At the rev-vdW-DF2 level, a two-dimensional structure of Mo1 Te4 V1 [Pmma] (1-layer) shows a work function φ of 5.12 eV.